DFT results

Compound	Symmetry	System	Functional	Remark	Result
the reaction AlH2Cl* → AlH2* + Cl* on Cu(111)	-	-	harmonic transition-state theory on rev-vdW-DF2	this method missed its lab check on barriers	log10 of the forward rate constant in s⁻¹ (200 °C) 7.5; log10 of the forward rate constant in s⁻¹ (300 °C) 8.4; log10 of the forward rate constant in s⁻¹ (400 °C) 9.1; log10 of the backward rate constant in s⁻¹ (300 °C, per site at unit coverages) 12.1; log10 of the reaction probability per collision from the gas (300 °C) 0.0
gas-phase ligand exchange TiCpCl3 + Si2H6 → TiHCpCl2 + SiH3SiH2Cl	-	-	ωB97M-V//ωB97X-D3(BJ)	not checked against measurements	reaction enthalpy at 298 K 55.6 kJ/mol; Gibbs energy of reaction at 100 °C and 1 bar 53.2 kJ/mol; Gibbs energy of reaction at 200 °C and 1 bar 52.7 kJ/mol; Gibbs energy of reaction at 300 °C and 1 bar 52.4 kJ/mol; Gibbs energy of reaction at 400 °C and 1 bar 52.0 kJ/mol
wurtzite cadmium selenide	P63mc, hexagonal	interstitial Si (Si_i)	r²SCAN+rVV10 with HSE06 band edges	a lower state may be missing; the guest may have taken a host atom's site; spin-orbit coupling matters here, and is left out; an unsure finite-size correction	transition level above valence band (+4/+2) 0.38 eV; transition level below conduction band (+4/+2) 1.21 eV
electron-attachment-induced fragmentation of vapor-phase ZrOBr into ZrBr⁻ and neutral O	-	-	B2GP-PLYP-D3(BJ)//ωB97X-D3(BJ)	not checked against measurements; spin-contaminated	thermochemical threshold energy at 0 K 6.93 eV
CInZr2 MAX phase	P63/mmc, hexagonal	r2SCAN-optimized geometry	HSE06 + Boltzmann transport with a constant mean free path	not checked against measurements	transverse orbital magnetoresistance Δρ/ρ (averaged over three axes, with field times mean free path at 100 T nm) 1.4 %; transverse orbital magnetoresistance Δρ/ρ (averaged over three axes, with field times mean free path at 1000 T nm) 54 %; longitudinal orbital magnetoresistance Δρ/ρ (averaged over three axes, with field times mean free path at 100 T nm) 0.22 %; longitudinal orbital magnetoresistance Δρ/ρ (averaged over three axes, with field times mean free path at 1000 T nm) 4.3 %
clean Pt(111) surface	-	inhibitor layer of butanethiol (bound by BuSH → C4H9S* + ½ H2), 1.67 nm² supercell	rev-vdW-DF2//r²SCAN+rVV10	r2SCAN+rVV10 missed its lab check on layers' densities and losses	saturation coverage (until sites run out or further molecules gain over 1.7 eV less than the first) 5.4 molecules per nm²
clean Ru(0001) surface	-	triethylaluminium adsorbed on a full inhibitor layer of aniline (bound by aniline → C6H6N* + ½ H2; 1.9 per nm²), less one molecule per cell,, surface cell area 1.57 nm², p = 10 Pa	transition-state theory on rev-vdW-DF2//r²SCAN+rVV10	not checked against measurements; with estimated vibrations	log10 of the equilibrium fractional coverage by the intact molecule, ignoring reactions (250 °C) 0.0
amorphous Ga-Zn oxide (Ga:Zn = 5:1)	-	O vacancy holding one H (charge 0; as H on metal; the missing O was bonded to 3 Ga; nearest metals Ga at 1.7 Å, Ga at 1.9 Å, Ga at 2.1 Å, Ga at 3.4 Å and Ga at 3.5 Å)	LAK on r²SCAN geometries	not checked against measurements; a learned potential made the glass; it may ionize in a larger cell; this form is never the stable one in HSE06	standard deviation of the whole ESR pattern from In, Ga and H hyperfine splittings 81.0 mT; standard deviation of the whole ESR pattern from In, Ga and H hyperfine splittings (without the nucleus that adds most) 44.3 mT; participation ratio of the spin (as a share of a cell of about 170 atoms) 0.050
beta-Si3N4	P63/m	C on Si's site next to O on N's site, in its lowest form at each charge	DD-r²SCAN	not checked against measurements	relaxation volume (charge 0) -5.5 Å³
gaseous Ti(OEt)2⁻	-	doublet, anion of: diethoxotitanium	ωB97X-D3(BJ)	-	Hirshfeld charge on the Ti atom -0.18 e; Hirshfeld charge on each ethoxo ligand -0.41 e; Hirshfeld spin population on the Ti atom 1.03; Hirshfeld spin population on each ethoxo ligand -0.01
the gas-phase dissociative electron attachment e⁻ + BHI → BH⁻ + I	-	-	B2GP-PLYP-D3(BJ)//ωB97X-D3(BJ)	not checked against measurements	thermochemical threshold energy at 0 K 2.75 eV
aqueous [Ce(HPO4)(H2O)8]⁺ ion	-	tricapped trigonal prismatic, doublet, ligand bound by 1 phosphoryl O, protonated at phosphoryl O; ligand, in any protonation state: phosphate	ωB97M-V/SMD//B3LYP-D4 with no outer waters	-	intrinsic atomic orbital charge on Ce 1.44 e; intrinsic atomic orbital charge on the HPO4 ligand -1.45 e; mean intrinsic atomic orbital charge per water ligand 0.13 e; intrinsic atomic orbital charge on the most positive H 0.427 e; spin population on Ce 1.01